crystal, symmetry, functional, energy of mixing from Ca2SiO4 and Ca2GeO4 in the I4/mmm structure [meV/atom]
Ca4SiGeO8, Cmmm, r²SCAN, 0.456